Formula; Space group; System; lab value; Method; Remark; Mean electron mass [electron masses]
Ag2TaNbO6; R3; +2.4% biaxial strain in the (0001) plane; -; GGA-PBEsol; doubtful; 0.73
monoclinic GeCO4; P21, monoclinic; -; -; GGA-PBEsol; -; 0.60
hexagonal LiCaP; P-62m, hexagonal; (0001) in-plane biaxial strain of +2%; -; AM05; -; 0.36
SnO2; P63/mmc; -; SnO2 (rutile, P42/mnm): electron mass = 0.24 m_e; DFT-LDA; -; 0.27
α-Si3N4; -; +2.4% (0001) biaxial strain, out-of-plane dimension fixed; Si3N4 (amorphous): electron mass = 0.5 m_e (film, approximate value); vdW-DF-cx; -; 0.73
Ge2ZrTiO8; P2; +0.75% biaxial strain in the (001) plane; -; GGA-PBE; -; 1.79
tetragonal In3Al2P5; I-4m2, tetragonal; (001) in-plane biaxial strain of -1%; -; r²SCAN+D4; -; 0.26
high quartz (SiO2); -; -; SiO2 (amorphous): electron mass = 0.5 m_e (film, tunnelling effective mass, thermally grown thin oxide, Fowler-Nordheim tunnelling); GGA-PBE; -; 0.52
orthorhombic Ca3AsSb; Pmm2, orthorhombic; +2% (001) biaxial strain, out-of-plane dimension fixed; -; LAK; -; 0.79
tetragonal BaCaF4; P4/mmm, tetragonal; (001) in-plane biaxial strain of +3%; -; DFT-LDA; -; 0.58
monoclinic Sn2HfSiO8; P2, monoclinic; -; -; GGA-PBEsol; -; 0.32
tetragonal GeSc2Se2Te2; I-4m2, tetragonal; -; -; GGA-PBE; -; 0.48
tetragonal Pb2HfTiO6; P4mm, tetragonal; -; -; GGA-PBE; doubtful; 1.03
Sn3Zn2CdS3Se3; P31m; -; -; GGA-PBE; -; 0.40
CuAlTe2; -; sheet, +1.5% uniaxial strain in its plane, at right angles to a shortest lattice vector; -; GLLB-SC; -; 0.20
CaC2-type BaO2; -; +1.8% [001]/[100] shear strain; -; LAK; -; 0.58